Calculated properties

1. thallium lead selenide (Tl2Pb2Se3) (C2/m, monoclinic), (110) surface, 12.4 Å film: r²SCAN calculated band gap 1.21 eV
2. CuAsF5 (C2/c, monoclinic), two-dimensional crystal, 2 layers: HSEsol (remark: not the ground state) calculated band gap 3.53 eV
3. PtCuAl4 (C2/m), (100) surface, 20.2 Å film: HSEsol calculated band gap 0.00 eV
4. intermetallic Ta2PdAl3(10-10) (P63/mmc, hexagonal), 13.4 Å film: HISS calculated band gap 0.00 eV
5. gadolinium vanadium oxide (GdVO4) (I41/amd, tetragonal), (100) surface, 10.8 Å film: HSE12s calculated band gap 4.49 eV
6. Y3Fe4Ga4 (I-43m), (001) surface, 10.9 Å film: HSE calculated band gap 0.00 eV
7. magnesium copper aluminum germanide (Mg3CuAl3Ge2) (P-62m, hexagonal): HSE12s calculated band gap 0.00 eV
8. intermetallic YScPt2(110) (Fm-3m, cubic), 9.5 Å film: HSEsol calculated band gap 0.00 eV
9. intermetallic Mg2La3In4(010) (C2/m, monoclinic), 5.0 Å film: r2SCAN+D3(BJ) calculated band gap 0.00 eV
10. Zn2BeSTe2 (P63mc, hexagonal): HSE calculated band gap 1.46 eV
11. intermetallic Sr2Ca4La(11-20) (P3m1, trigonal), 3.9 Å film: HSE calculated band gap 0.00 eV
12. rubidium silver fluoride (RbAgF2) (R-3m, rhombohedral), (10-10) surface, 4.7 Å film: GGA-PBEsol calculated band gap 2.04 eV
13. intermetallic Ta4Nb5(10-10) (P-3m1, trigonal), 12.0 Å film: HISS calculated band gap 0.00 eV
14. hafnium zirconium tin sulfide (HfZrSnS6) (R3, rhombohedral), two-dimensional crystal, 1 layer: HSE12 calculated band gap 1.89 eV
15. θ-CuAl2(101), 5.6 Å film: DFT-LDA calculated band gap 0.00 eV [observed: bulk CuAl2 (CuAl2 type, I4/mcm): band gap = 0 eV (a metal, no gap)]
16. Hg4CdSe4Te(100) (I-4m2, tetragonal), 6.6 Å film: HSE calculated band gap 1.20 eV
17. intermetallic Co2CuAl3 (P4/mmm, tetragonal): SOGGA calculated band gap 0.00 eV
18. CaBaAsF(101) (P4/nmm, tetragonal), 8.4 Å film: GGA-PBEsol (remark: doubtful: the cells may differ in a second way, such as a distortion that only some of them made, so their differences needn't come from the stated change) calculated band gap 1.41 eV
19. zirconium tantalum silicide (ZrTaSi) (P4/nmm, tetragonal), (100) surface, 9.5 Å film: HSE calculated band gap 0.00 eV
20. MgSiO3 post-perovskite: HISS calculated band gap 8.43 eV [observed: MgSiO3 (enstatite, Pbca): band gap = 8.8 eV (300 K, normal-incidence specular reflectance)]
21. Hf3Se (Cmcm), (110) surface, 10.1 Å film: HISS calculated band gap 0.00 eV
22. intermetallic ZrTi2Nb6(001) (C2/m, monoclinic), 14.0 Å film: HSE12s+SOC calculated band gap 0.00 eV
23. intermetallic TaCo3(0001) (P63/mmc, hexagonal), 6.2 Å film: PBEsol+DMFT calculated band gap 0.00 eV
24. intermetallic SrNi2Ga2, (101) surface slab, about 12 Å thick (on the ordered crystal's own axes), with Al for the outermost Ga: r²SCAN calculated band gap 0.00 eV